Calculations on tetragonal HfWN (P4/nmm) with r²SCAN yield a ρ of 15.75 g/cm3, a mean NN distance of 2.217 Å, an a of 3.195 Å, a cell parameter along the c axis of 7.771 Å and an average distance from the W site to its first coordination shell of 2.198 Å. With r²SCAN, we obtain for orthorhombic Mg2Co2CuO5 (Amm2) a ρ of 5.071 g/cm3, a mean NN distance of 1.898 Å, an a of 2.856 Å, a lattice constant b of 4.040 Å, a cell parameter along the c axis of 17.60 Å and a mean Mg-site bond distance (CN = 8) of 2.333 Å. With HSE06, we obtain for cubic Rb3TaTe4 (I-43m) (+2.4% (001) biaxial strain) a ρ of 4.261 g/cm3, a mean NN distance of 3.020 Å, a d_min(Te–first shell) of 2.618 Å, a largest Te–ligand distance in the first coordination shell of 2.618 Å and an ε_zz (z normal to the (001) plane) of -0.691 %. With GGA-PBEsol, we obtain for beta-chromic phosphate (AFM, alternating (110) planes) a ρ of 3.975 g/cm3 and a mean NN distance of 1.607 Å. Calculations on orthorhombic Re2AlGaSi2 (Pmma) with HSE06 yield a ρ of 10.83 g/cm3 and a mean NN distance of 2.552 Å. Calculations on rhombohedral sodium nickelate with r²SCAN yield a ρ of 4.859 g/cm3, a mean NN distance of 2.061 Å, an a of 2.945 Å, a cell parameter along the c axis of 15.52 Å and a mean Ni-site bond distance (CN = 6) of 1.972 Å. In the lab, it shows a = 2.96, c = 15.77 Å (hexagonal, high-temperature form, above 220 C). In the lab, NaNiO2 (monoclinic low-temperature form, C2/m) shows a density of 4.72 g/cm³. With r²SCAN, we obtain for orthorhombic Yb4SiSe3 (Cmmm) a ρ of 8.024 g/cm3 and a mean NN distance of 2.892 Å. Calculations on monoclinic PbTiGe2O7 (C2) with HSE06 yield a ρ of 5.971 g/cm3, a mean NN distance of 1.812 Å, an a of 7.078 Å, a lattice constant b of 8.526 Å, a cell parameter along the c axis of 4.784 Å and a cell angle beta (conventional cell) of 99.23 °. Calculations on monoclinic CoFe4Ni3 (C2) with r²SCAN yield a ρ of 8.412 g/cm3, a mean NN distance of 2.432 Å, an a of 4.936 Å, a lattice constant b of 9.905 Å, a cell parameter along the c axis of 4.414 Å and a cell angle beta (conventional cell) of 123.0 °. Calculations on orthorhombic CH4N2Se (P2_12_12) with rVV10 yield a ρ of 2.170 g/cm3, a mean NN distance of 1.173 Å, an a of 4.157 Å, a lattice constant b of 7.918 Å, a cell parameter along the c axis of 5.721 Å and an average distance from the Se site to its first coordination shell of 1.883 Å. With HSE06, we obtain for K2Au2SnTe4 (C222) a ρ of 6.039 g/cm3, a mean NN distance of 2.973 Å, an a of 5.824 Å, a lattice constant b of 15.11 Å, a cell parameter along the c axis of 6.881 Å and a mean Sn-site bond distance (CN = 4) of 2.772 Å. Calculations on triclinic MnPd4Ag (P-1) with GGA-PBEsol yield a ρ of 11.05 g/cm3, a mean NN distance of 2.715 Å, an a of 3.833 Å, a lattice constant b of 4.775 Å, a cell parameter along the c axis of 5.564 Å and a mean Ag-site bond distance (CN = 12) of 2.762 Å.